Simulation summary

Calculations on orthorhombic Cu2Ag3Au3 (#71) with r2SCAN meta-GGA yield an absorption cross section per particle volume (C_abs/V) for a small sphere immersed in water, 400 to 700 nm of 34 μm²/μm³ and an absorption cross section per particle volume (C_abs/V) for a small sphere immersed in water, 700 to 1350 nm of 0.91 μm²/μm³. With r2SCAN meta-GGA, we obtain for monoclinic KC3O4N3 (#12) an elastic tensor component C44 of 3.7 GPa, an elastic tensor component C55 of 11.2 GPa, an elastic tensor component C66 of 8.6 GPa, an elastic tensor component C15 of -14.8 GPa, an elastic tensor component C25 of -3.9 GPa and an elastic tensor component C35 of -5.5 GPa. Calculations on CuAu-ordered InGaP2 with r2SCAN shifted to the HSE06 gap yield a long-wavelength refractive index of 3.01, an ion-clamped dielectric constant of 9.07, a real refractive index (589 nm) of 3.42, a long-wavelength refractive-index anisotropy of 0.016, a birefringence at a wavelength of 589 nm of 0.054 and an energy at which direct absorption first reaches 1 per micrometre of 1.85 eV. Calculations on Pm5Re2O12 (C2/m) with r2SCAN meta-GGA yield an electron DOS mass mde of 6.4 m₀, a conduction band effective density of states Nc at 300 K of 4.1e+20 cm⁻³, a separation between the lowest conduction band and the next one of the same spin of 0.56 eV, a hole effective mass of 5.0 m₀, an effective hole mass for density of states calculations of 5.2 m₀ and a NV (300 K) of 3e+20 cm⁻³. In experiments on Ba2EuNbO6 (Fm-3m), the density is 6.75 g/cm³. With r2SCAN meta-GGA, we obtain for monoclinic Ba2EuNbO6 (#15) a shear modulus μ of 47.4 GPa, a tensile modulus of 127 GPa, a Poisson's ratio of 0.34, a crystallographic density Dx of 6.61 g cm⁻³, a modulus of hydrostatic compression of 136 GPa and an elastic anisotropy (universal index) of 0.87. With r2SCAN meta-GGA, we obtain for hexagonal Zr6Bi2P (#189) a calculated electronic band gap of 0.0 eV. With r2SCAN+U, we obtain for monoclinic CaMn3O5 (#11) a magnetic moment of 0.0 μB per atom. With r2SCAN meta-GGA, we obtain for hexagonal NbIrGa (#189) a ⟨V_Bader⟩(Nb) of 13.3 Å³, a ⟨V_Bader⟩(Ir) of 19.9 Å³ and a ⟨V_Bader⟩(Ga) of 13.2 Å³. Experimentally, CaSO4(H2O)0.5 (alloy, bassanite, C2) has a bulk modulus of 67 GPa (powder, 298 K, second-order Birch-Murnaghan fit, 0-3 GPa, high-pressure synchrotron diffraction). With r2SCAN meta-GGA, we obtain for monoclinic Ca2(SO4)2·H2O (#5) a slope of Eg versus pressure of 83.3 meV/GPa, a calculated hydrostatic deformation potential of the gap (dE_g/dlnV) of -4.98 eV, a calculated dE_g^dir/d ln V of -5.32 eV and a modulus of hydrostatic compression of 59.9 GPa. Calculations on triclinic CrSn(BO3)2 (#2) with HSE06 hybrid DFT yield a calculated electronic band gap of 2.8 eV. With r2SCAN meta-GGA, we obtain for Y2NiPt (Amm2) an absorption cross section per particle volume (C_abs/V) for a small sphere immersed in water, 400 to 700 nm of 19 μm²/μm³ and an absorption cross section per particle volume (C_abs/V) for a small sphere immersed in water, 700 to 1350 nm of 5.5 μm²/μm³. Calculations on trigonal CsRbNaP (#164) with r2SCAN+rVV10 yield a Cs 5p orbital occupancy per atom of 5.9, a Cs 5p-band center vs. VBM (occupied states) of -9.61 eV, a Rb 4p orbital occupancy per atom of 6.0, a Rb 4p-band center vs. VBM (occupied states) of -12.00 eV, a P 3p orbital occupancy per atom of 4.8 and a P 3p-band center vs. VBM (occupied states) of -0.34 eV.